Q: What does RPBE//r2SCAN+rVV10 give for the etch step (*O)3SiH + HF(g) + H2O(g) → (*O)2SiHF + *OH + H2O(g) (HF breaking the Si-O back bond, with H2O as the proton's relay) on α-cristobalite SiO2(101) with 4.9 Si-H per nm² (1.63 nm² cell) (remark: not checked against measurements)?
A: The ΔE_ads of the co-adsorbed reactant pair (negative if favorable) is -0.25 eV, the ΔE_rxn with reactants and products at infinite separation is 0.51 eV, the overall reaction energy at the best site identified (reactants and products both separated) is -0.07 eV and the reaction energy before product desorption (relative to isolated reactants) is 0.37 eV.

Task: estimate the rev-vdW-DF2//r2SCAN+rVV10 result for the etch step (*N)SiF3 + HCl(g) + H2O(g) → *NH + H2O(g) + SiClF3(g) (HCl breaking the last Si-N back bond, with H2O as the proton's relay; once the site has reacted with 2 HF; the site also has a dative bond) on β-Si3N4(0001) with 6.0 NH2 and 6.0 NH per nm² (1.50 nm² cell) (remark: not checked against measurements; a proton is already shared or passed in the adsorbed state; the reference surface relaxed to a lower form).
Answer: pre-reaction coadsorption energy of both molecules, negative when bound -1.59 eV

Q: What does HSE06-D3(BJ)//r2SCAN+rVV10 give for the etch step (*Ge)2(*GeH)Ge(SH) + HF(g) + HF(g) → (*Ge)(*GeH)GeF(SH) + *GeH + HF(g) (HF breaking the Ge-Ge back bond, with a second HF as the proton's relay) on SH,H-co-terminated Ge(100)-(2×1), one SH and one H per dimer, with same-side placement of every SH in the row (site Ge starting with bonds to S at 2.26 Å and to Ge at 2.45, 2.46, 2.50 Å, 1.28 nm² cell) (remark: not checked against measurements)?
A: The pre-reaction coadsorption energy of both molecules, negative when bound is -0.86 eV, the ΔE (separated reactants → separated products) is 0.68 eV, the ΔE (separated reactants → separated products, best site) is 0.38 eV and the ΔE from separated reactants to adsorbed products, prior to desorption is 0.25 eV.

Task: estimate the HSE06-D3(BJ)//r2SCAN+rVV10 result for the etch step *AlF2 + *O + HF(g) + H2O(g) → *AlF2-F + *O-H + H2O(g), where F is shared with Al (HF splitting its H-F bond over AlF2 and O, with H2O as the proton's relay) on amorphous Al2O3 with 7.2 × 10¹⁴ F atoms/cm² (Al site starting with two Al–F bonds (1.65, 1.72 Å) and two Al–O bonds (1.79, 1.82 Å), 1.11 nm² periodic cell) (remark: not checked against measurements; one patch of a glass that a learned potential made; one site of one small amorphous model; the surface is metastable, as it has a lower form).
Answer: ΔE_ads of the co-adsorbed reactant pair (negative if favorable) -2.15 eV

Task: estimate the HSE06-D3(BJ)//r2SCAN+rVV10 with a ωB97M-V cluster correction result for the etch step (*Si)2(*SiBr)SiBr + H2O(g) + H2O(g) → (*Si)2(*SiBr)Si(OH) + HBr(g) + H2O(g) (H2O replacing Br, with a second H2O as the proton's relay) on Si(100)-2×1 with the dangling bond of every dimer atom saturated by one Br (in-plane cell area of 1.18 nm²) (remark: not checked against measurements).
Answer: ΔE_ads of the co-adsorbed reactant pair (negative if favorable) -0.53 eV, ΔE_rxn with reactants and products at infinite separation 0.23 eV, reaction energy before product desorption (relative to isolated reactants) -0.41 eV and total desorption energy of the two gaseous products 0.63 eV

Task: estimate the RPBE//r2SCAN+rVV10 result for the etch step (*Ge)(*GeH)(*Si)Si(OH) + H2O(g) + H2O(g) → (*Ge)(*Si)Si(OH)2 + *GeH2 + H2O(g) (H2O breaking the Si-Ge dimer bond, with a second H2O as the proton's relay) on Si0.5Ge0.5(100)-(2×1), with one H on each dimer atom (at the Si that starts bonded to O at 1.66, Si at 2.36, Ge at 2.40 and Ge at 2.46 Å, whose 2.46 Å bond breaks, 1.22 nm² cell) (remark: not checked against measurements; one random arrangement of the alloy).
Answer: ΔE_ads of the co-adsorbed reactant pair (negative if favorable) -0.37 eV, ΔE_rxn with reactants and products at infinite separation -0.38 eV, reaction energy before product desorption (relative to isolated reactants) -0.36 eV and desorption energy of the gas-phase product -0.02 eV

Task: estimate the ωB97M-V//r2SCAN+rVV10 result for the etch step *GaCl2 + *N + HF(g) + HF(g) → *GaCl2-F + *N-H + HF(g), where F is shared with Ga and Ga (HF splitting its H-F bond over GaCl2 and N, with a second HF as the proton's relay) on GaN(0001), with three Cl for every four top Ga atoms (1.05 nm² cell) (remark: not checked against measurements; the polar slab has an unscreened field).
Answer: pre-reaction coadsorption energy of both molecules, negative when bound -0.97 eV

Q: What does RPBE//r2SCAN+rVV10 give for the etch step *Zn + *OH + HF(g) + H2O(g) → *Zn-F + H2O(g) + H2O(g) (HF turning OH into H2O, with H2O as the proton's relay) on hydroxylated wurtzite ZnO(10-10), with 3.0 terminal OH, 3.0 bridging OH and 3.0 H2O per nm² (1.34 nm² cell) (remark: not checked against measurements)?
A: The ΔE_ads of the co-adsorbed reactant pair (negative if favorable) is -0.66 eV, the ΔE_rxn with reactants and products at infinite separation is -0.39 eV, the reaction energy before product desorption (relative to isolated reactants) is -0.50 eV and the total desorption energy of the two gaseous products is 0.11 eV.

Q: What does HSE06-D3(BJ)//r2SCAN+rVV10 give for the etch step *Al + *NH + HF(g) + HF(g) → *Al-F + *NH-H + HF(g) (HF splitting its H-F bond over Al and NH, with a second HF as the proton's relay) on (10-10)-oriented AlN with one Al–OH bond per surface Al and one N–H bond per surface N (in-plane cell area of 0.93 nm²) (remark: not checked against measurements; the surface is metastable, as it has a lower form)?
A: The ΔE_ads of the co-adsorbed reactant pair (negative if favorable) is -1.46 eV.